Simulation summary

[r²SCAN] KMgP (space group P4/nmm, tetragonal), temperature: 300, carriers: electrons, doping: 19: mobility of electrons at 300 K by AMSET along the second-best axis = 127 cm²/(V s), share of polar phonons in the pure crystal's scattering of electrons at 300 K = 99 %, rate at which polar phonons scatter electrons in the pure crystal at 300 K = 58.2 per ps, mobility with 10¹⁹ electrons per cm³ at 300 K by AMSET = 165 cm²/(V s), conductivity with 10¹⁹ electrons per cm³ at 300 K by AMSET = 264 S/cm, peak power factor with electrons at 300 K by AMSET along the best axis = 5.5 μW/(cm K²)
[r²SCAN] SrAuO2 (space group C2/m, monoclinic), temperature: 300, carriers: electrons, doping: 19: mobility of electrons at 300 K by AMSET along the second-best axis = 17 cm²/(V s), share of polar phonons in the pure crystal's scattering of electrons at 300 K = 100 %, rate at which polar phonons scatter electrons in the pure crystal at 300 K = 128.9 per ps, mobility with 10¹⁹ electrons per cm³ at 300 K by AMSET = 36 cm²/(V s), conductivity with 10¹⁹ electrons per cm³ at 300 K by AMSET = 57 S/cm, peak power factor with electrons at 300 K by AMSET along the best axis = 18.7 μW/(cm K²)
[r²SCAN] perovskite strontium tin oxide (space group Pnma, orthorhombic), temperature: 300, carriers: electrons, doping: 19: mobility of electrons at 300 K by AMSET along the second-best axis = 74 cm²/(V s), share of polar phonons in the pure crystal's scattering of electrons at 300 K = 97 %, rate at which polar phonons scatter electrons in the pure crystal at 300 K = 61.1 per ps, mobility with 10¹⁹ electrons per cm³ at 300 K by AMSET = 90 cm²/(V s), conductivity with 10¹⁹ electrons per cm³ at 300 K by AMSET = 145 S/cm, peak power factor with electrons at 300 K by AMSET along the best axis = 3.4 μW/(cm K²)
[r²SCAN] ordered AgIn0.5Al0.5O2 (space group P-3m1, trigonal), temperature: 300, carriers: electrons, doping: 19: mobility of electrons at 300 K by AMSET along the second-best axis = 136 cm²/(V s), share of polar phonons in the pure crystal's scattering of electrons at 300 K = 88 %, rate at which polar phonons scatter electrons in the pure crystal at 300 K = 24.0 per ps, mobility with 10¹⁹ electrons per cm³ at 300 K by AMSET = 94 cm²/(V s), conductivity with 10¹⁹ electrons per cm³ at 300 K by AMSET = 150 S/cm, peak power factor with electrons at 300 K by AMSET along the best axis = 5.9 μW/(cm K²)